Calculated properties

[DFT (r2SCAN)] Ga8Cu3Lu3 in Immm: bulk modulus B = 98 GPa
[r2SCAN+rVV10] In2Hg2Sr in I4/mmm: bulk modulus B = 51 GPa